| formula | space group | method | remark | theoretical band gap [eV] | measured |
|---|---|---|---|---|---|
| BaMgTiTe4 | I-4 | r²SCAN | - | 1.11 | - |
| monoclinic GaCsTe2 | C2/c | r2SCANh | - | 2.31 | - |
| triclinic ZnBaSb2O5 | P-1 | r²SCAN | - | 3.23 | - |
| tetragonal IrScO4 | I41md | HSE06 | - | 0.85 | - |
| monoclinic Fe2CaGe2 | C2/m | r²SCAN | - | 0.00 | - |
| K4Ag18Te11 | Fm-3m | HSE06 | - | 0.00 | - |
| orthorhombic Y3GeO7 | C2221 | HSE06 | - | 1.64 | - |
| triclinic WSnSe5 | P1 | r2SCAN+rVV10 | without spin-orbit coupling | 0.05 | - |
| tetragonal In2PbTl2Te3 | I4cm | HSE06 | - | 0.00 | - |
| orthorhombic TiCuLa2O6 | Pca21 | HSE06 | - | 2.82 | - |
| triclinic Sn2SbO6 | P-1 | r2SCAN+rVV10 | - | 1.47 | - |
| NiFe3O5F | P21 | r2SCAN+U | - | 2.44 | - |
| rhombohedral Zn14Co3Y2 | R-3m | r²SCAN | - | 0.00 | - |
| orthorhombic Bi2O3 | Pmn21 | r²SCAN | - | 2.96 | Bi2O3 (α): band gap 2.85 eV (indirect) |
| tetragonal NbFeMnBa4SbO12 | P42mc | HSE06 | - | 2.63 | - |
| orthorhombic Hf2CoO5 | Cmc21 | r2SCAN+U | - | 3.86 | - |